With r²SCAN, we obtain for GaAs [F-43m] (in shear on (111) along [11-2], other stresses relaxed) a distance between the Ga-As neighbours that the load stretches most (at 38.5% shear strain) of 2.547 Å, a distance between the Ga-As neighbours that the load stretches most (at 42% shear strain) of 2.559 Å and a distance between the Ga-As neighbours that the load stretches most (at 45.5% shear strain) of 2.569 Å.